{"formula": "hexagonal Ca3Rh(CN)3", "sg": "P63/m, #176", "xc": "r2SCAN meta-GGA", "incompressibility [GPa]": 70}
{"formula": "tetragonal Zr3Pt12Al", "sg": "P4/mmm, #123", "xc": "r2SCAN meta-GGA", "Zr 4d partial density of states at the Fermi level per eV per Zr atom": 0.062, "Pt 5d partial density of states at the Fermi level per eV per Pt atom": 0.32, "Al 3p partial density of states at the Fermi level per eV per Al atom": 0.055}